HISS predicts that Nb on Hf's site next to interstitial H in monoclinic HfO2 in P21/c (net spin 1 μB at charge +1 and 0 μB at charge 0, in a metastable form at charge +1) (remark: a lower electronic state was found; one vibration describes it poorly; the host also self-traps holes; such values missed their lab check) has a 0 K emission peak width (FWHM) for capture of a VBM hole by the 0 charge state of 0.58 eV.
HSE06 predicts that a C-on-O substitution in α-Al2O3 in R-3c (μ_tot(q = -1) = 1 μB, μ_tot(q = -2) = 0 μB, q = -1 in a metastable atomic configuration) (remark: such values missed their lab check) has a PL FWHM (0 K, electron capture, initial charge -1) of 0.76 eV and a 0 K emission peak width (FWHM) for capture of a VBM hole by the -2 charge state of 0.74 eV.